At the RPBE + transition-state theory with a kT/h prefactor level, an Ga3≡N• dangling bond near the Al2SiO5/GaN(0001) interface (1.1 Å into the GaN from interface 2, the N face, (000-1), of GaN against Al2SiO5, total charge 0, reaction: N-H + H′2 → N-H′ + HH′) (remark: one path at one site in one model; not checked against measurements) shows a log10 of the zero-point-corrected forward rate per second (at 125 °C) of -4.8, a log10 of the zero-point-corrected forward rate per second (at 400 °C) of 2.7, a log10 of the zero-point-corrected reverse rate per second (at 125 °C) of -4.8 and a log10 of the zero-point-corrected reverse rate per second (at 400 °C) of 2.7.

At the HSE06 + transition-state theory with a kT/h prefactor level, an O vacancy near the interface of amorphous HfO2 on amorphous SiO2 (model 2) (1.2 Å into the amorphous SiO2 from interface 1, total charge 0, reaction: Si-Si + H2O → Si-OH + H-Si) (remark: one path at one site in one model; not checked against measurements) shows a log10 of the zero-point-corrected forward rate per second (at 125 °C) of -12.4, a log10 of the zero-point-corrected forward rate per second (at 400 °C) of -1.8, a log10 of the zero-point-corrected reverse rate per second (at 125 °C) of -14.2 and a log10 of the zero-point-corrected reverse rate per second (at 400 °C) of -2.9.

At the r2SCAN + transition-state theory with a kT/h prefactor level, an N dangling bond (two Si back-bonds) near the interface of nitrided SiO2 on Si0.75Ge0.25(110) under strain to the Si lattice (0.3 Å into the amorphous SiO2 from interface 2, total charge 0, reaction: N-H → bare N + H on a nearby anion) (remark: one path at one site in one model; not checked against measurements) shows a log10 of the zero-point-corrected forward rate per second (at 125 °C) of -14.9 and a log10 of the zero-point-corrected forward rate per second (at 400 °C) of -3.3.

According to HSE06 + transition-state theory with a kT/h prefactor, an O vacancy near the interface of amorphous Al2O3 on amorphous SiO2 (5.2 Å into the amorphous Al2O3 from interface 1, total charge +2, reaction: H in the O vacancy + H on a nearby anion → the vacancy + H2) (remark: one path at one site in one model; an end point may not be fully relaxed; may include a change elsewhere in the stack; not checked against measurements) has a log10 of the zero-point-corrected forward rate per second (at 125 °C) of 7.3 and a log10 of the zero-point-corrected forward rate per second (at 400 °C) of 9.8.